Computed values

1. amorphous InGaZnO4 of low density (5.24 g/cm³), Ga atom (neighbours O at 1.84, 1.85 and 1.95 Å; H at 1.57 Å; nearest metal Ga at 3.10 Å; 1.57 Å from the defect) at an O vacancy holding one H (charge +1; as H on metal; the missing O was bonded to 2 Ga and 1 Zn; nearest metals Ga at 1.9 Å, Zn at 2.7 Å, Ga at 3.1 Å, Zn at 3.2 Å and Ga at 3.3 Å): DFT (r2SCAN) (remark: not checked against measurements; a learned potential made the glass; without the cell's charged background, about 0.2 eV higher per unit of positive charge; with the core hole its sign may differ) initial-state Ga 1s binding energy relative to the average for gallium in the defect-free film -0.20 eV, initial-state chemical shift of the Ga 1s XPS binding energy from the same atom's defect-free value -0.02 eV